Simulation summary

Formula & Case & Functional & Remark & Result \\
\hline
CH$_{3}$N* → CH$_{3}$* + N* on Si/Ti-terminated Ti$_{5}$Si$_{3}$(0001) & - & r2SCAN+rVV10//rev-vdW-DF2 & not checked against measurements; run without spin, with rev-vdW-DF2's change with spin added; the program warned about an electronic state; an adsorbed atom has sunk below the surface & reaction energy (each species adsorbed separately) -2.99 eV \\
Ge(110), with one F on each top Ge atom & etch step (*Ge)GeF3 + H2O(g) → *GeH + GeF3(OH)(g) (H2O breaking the last Ge-Ge back bond; once the site has reacted with 2 F2), 1.36 nm² cell & HSE06-D3(BJ)//r2SCAN+rVV10 with a ωB97M-V cluster correction & not checked against measurements; may include the relief of strain in an etched pit; other bonds change too & reaction energy (from the separated reactants to the separated products) -0.09 eV; reaction energy (from the separated reactants to the adsorbed products, before desorption) -0.68 eV; desorption energy of the gaseous product 0.59 eV \\